Calculated properties

Within PBEsol, monoclinic Cd5HgS3Te3 (Cm) is found to have an E_f of -0.4 eV per atom.
Within vdW-DF-cx, cubic GaIr2Zn (Fm-3m) is found to have a V/N of 14 Å³/atom.
Within r2SCAN, monoclinic FeP2Pt (P21/m) is found to have a density of states within about 0.2 eV of the Fermi energy of 0.321 states/eV per atom, a DOS spin polarization near EF of 52.16 % and a maximum spin magnetic moment on a single atom of 0.484 Bohr magnetons.
Within vdW-DF, trigonal AgCoSn2 (P-3m1) is found to have a lowest zone-center optical phonon frequency (negative if imaginary) of 87.61 1/cm.
ZrScGa4 (P6/mmm) was studied in PBEsol, where its V/N equals 17 Å³/atom.
Within BEEF-vdW, orthorhombic AlGa3Mg2Pt4 (Pmm2) (remark: doubtful: it includes the strain energy of another functional's geometry) is found to have a total-energy difference E − E(ordered Fmm2) of 1.654 meV per atom.
Within PBEsol+SOC, MgS2 (Pa-3) (remark: doubtful) is found to have a directional harmonic mean hole mass ⟨1/mh*⟩⁻¹ of 0.947 m_e.
orthorhombic B8CrFe (Pmn21) (at 8 GPa) was studied in SevenNet-0 (machine-learned potential), where its V/N equals 7 Å³/atom.
monoclinic Ba2SnZn2 (C2/c) was studied in PBEsol, where its E_f equals -0.4 eV per atom.
Within SevenNet-0 (machine-learned potential), trigonal CSc6Sn2 (P-3m1) (remark: without LO-TO splitting) is found to have a highest-frequency Γ mode without LO–TO splitting of 461 1/cm.
cubic HgIn7 (Fm-3m) was studied in HSE12s, where its density of states within about 0.2 eV of the Fermi energy equals 0.450 states/eV per atom.
Within PBEsol, trigonal Co9FePd2 (P3m1) (with the lattice vectors of FeCo9Ni2) is found to have a total magnetic moment per atom of 1.4 Bohr magnetons per atom.
tetragonal CoMnPd2 (I4/mmm) was studied in SevenNet-l3i5 (machine-learned potential), where its lowest zone-center optical phonon frequency (negative if imaginary) equals 88.25 1/cm.
Within PBEsol, SbAs3Te6 (P21/m) (remark: doubtful: it relaxed to a cell whose proportions differ from the given one's by over 8%) is found to have a directional harmonic mean hole mass ⟨1/mh*⟩⁻¹ of 0.304 m_e.
Within r2SCAN, tetragonal TlS (I4/mcm) (remark: without LO-TO splitting) is found to have a highest-frequency Γ mode without LO–TO splitting of 299 1/cm.
MgCo4Zn3 (P4/mmm) was studied in MACE-MPA-0 (machine-learned potential) (remark: doubtful: it relaxed to a cell whose proportions differ from the given one's by over 8%), where its elastic constant C44 equals 84.53 GPa and its isotropic Poisson ratio (VRH) equals 0.350.
cubic In2Si (Fm-3m) was studied in SCAN, where its E_f equals 0.3 eV per atom.
monoclinic Mg2MoO6Sc (C2/m) was studied in HSE06 (remark: doubtful), where its maximum spin magnetic moment on a single atom equals 0.846 Bohr magnetons.
Experimentally, PbS2Sn (Pnma) has an optical gap of 1.05 eV. triclinic PbS2Sn (P-1) was studied in HSE12, where its theoretical VBM–CBM gap equals 1.2 eV.
hexagonal S2Zr (P63mc) (+0.5% equibiaxial strain in (0001)) was studied in rev-vdW-DF2, where its V/N equals 23 Å³/atom.
monoclinic S4VW (Cm) was studied in vdW-DF-cx, where its density of states within about 0.2 eV of the Fermi energy equals 0.508 states/eV per atom.
orthorhombic AgCo2Mo4Ni (Pmm2) was studied in PBEsol, where its E_f equals 0.2 eV per atom.
tetragonal Al4CoNi2 (P4/mmm) was studied in PBEsol, where its elastic constant C13 equals 121.7 GPa, its elastic constant C33 equals 222.2 GPa, its elastic constant C44 equals 93.22 GPa, its maximum spin magnetic moment on a single atom equals 0.407 Bohr magnetons, its isotropic Poisson ratio (VRH) equals 0.290 and its polycrystalline longitudinal sound velocity equals 6.849 km/s.
rhombohedral CsF6Ir (R-3m) (uniaxial strain ∥ [0001]: +1.5%) was studied in SCAN (remark: doubtful: the average over energy may be far from the value at the Fermi level itself, and can even change the other way), where its density of states within about 0.2 eV of the Fermi energy equals 0.652 states/eV per atom.
orthorhombic B4Nb3 (Immm) was studied in r²SCAN-L, where its density of states within about 0.2 eV of the Fermi energy equals 0.301 states/eV per atom.
As measured, BaO3Sn (Pm-3m) has an electron mass of 0.35 m_e (film, 9e+19 carriers per cm³, La-doped, heteroepitaxial on SrTiO3, IR spectroscopy). Within PBEsol, rhombohedral BaO3Sn (R-3) (at 10 GPa) is found to have an effective mass of electrons of 0.36 m_e.
Within HISS+SOC, 2H-TaS2 (P63/mmc) is found to have a theoretical VBM–CBM gap of 0.0 eV.
Within r2SCAN, tetragonal Cr2Ir5Ni (I4/mmm) is found to have a density of states within about 0.2 eV of the Fermi energy of 0.934 states/eV per atom, a DOS spin polarization near EF of 35.92 % and a maximum spin magnetic moment on a single atom of 2.525 Bohr magnetons.
TiV6Mn2 (C2/m) was studied in r2SCAN, where its V/N equals 13 Å³/atom.
Within B1WC, hexagonal NaNbS2 (P-6m2) is found to have a theoretical VBM–CBM gap of 1.2 eV.
Within SCAN, tetragonal HINa2 (P4/mmm) is found to have an effective mass of electrons of 0.43 m_e.
Within r2SCAN, triclinic AlGa3Na4O8 (P1) is found to have a V/N of 13 Å³/atom.